DFT results

Within r2SCAN, Mg2Ag2Ga (Cmc21, orthorhombic) is found to have a formation energy per atom of -0.11 eV per atom. Within r²SCAN+rVV10, C12H16Br2N4NiO4 (P21/c, monoclinic) is found to have a formation energy per atom of -0.39 eV per atom. K3P11 (Pbcn, orthorhombic) was studied in r²SCAN+rVV10, where its formation energy per atom equals -0.37 eV per atom. Tm5Sb3 (Pnma) was studied in r²SCAN+rVV10, where its formation energy per atom equals -1.05 eV per atom.